r2SCAN+U gives a (100) slab of tetragonal Y2MnO4(AsO4) (space group I-4m2, tetragonal) (outermost layer 2 O, subsurface Y2MnO4As) a surface energy of 0.7 J/m2.

r2SCAN+rVV10 with HSE06 band edges gives a sulfur antisite on the germanium site in monoclinic GeSiS3 (space group P21/c, monoclinic) (remark: further charges may be stable) a zero phonon line (electron capture at charge -3) of 1.52 eV, a relaxation energy (electron capture at charge -3) of 0.36 eV, a mean phonon energy (electron capture at charge -3) of 37 meV, a lower bound on the Huang Rhys factor (electron capture at charge -3) of 9.6, a classical barrier to nonradiative capture (electron capture at charge -3) of 0.96 eV and an emission peak if radiative (electron capture at charge -3) of 1.17 eV.

r2SCAN with HSE06 band edges gives a missing sulfur atom in orthorhombic ordered MgSe0.8S0.2 (space group Immm, orthorhombic) (under the most favorable growth conditions for the defect) (remark: further charges may be stable) a formation energy with Fermi level in mid gap of 0.04 eV.

r2SCAN with HSE06 band edges gives Si on Sb's site in Ba3SrSb2O9 (space group P-1) (site 2i at 0.36 0.69 0.16) a zero phonon line (electron capture at charge 0) of 3.14 eV, a relaxation energy (electron capture at charge 0) of 1.39 eV, a mean phonon energy (electron capture at charge 0) of 62 meV, a classical barrier to nonradiative capture (electron capture at charge 0) of 0.55 eV, an emission peak if radiative (electron capture at charge 0) of 1.75 eV and an emission width at 300 K (electron capture at charge 0) of 0.76 eV.

r2SCAN with HSE06 band edges predicts that a lithium-for-beryllium substitution in tetragonal CdBeS2 (space group I-42d, tetragonal) has a unpaired electrons (charge +1) of 0.00, a unpaired electrons (charge 0) of 1 and a unpaired electrons (charge -1) of 0.00.

HSE predicts that a missing zinc atom in orthorhombic Hg2ZnS3 (space group Cmc21, orthorhombic) has a transition level above valence band (+4/+2) of 0.32 eV, a transition level below conduction band (+4/+2) of 0.94 eV, a transition level above valence band (+2/0) of 0.71 eV, a transition level below conduction band (+2/0) of 0.55 eV, a transition level above valence band (0/-2) of 0.86 eV and a transition level below conduction band (0/-2) of 0.40 eV.

HSE gives a lithium-for-cadmium substitution in stannite-type copper cadmium tin selenide a transition level above valence band (0/-1) of 0.04 eV and a transition level below conduction band (0/-1) of 0.57 eV.

r²SCAN gives a neutral O vacancy in delafossite LaCuO2 (space group R-3m) (O-rich) a formation energy of 5.4 eV.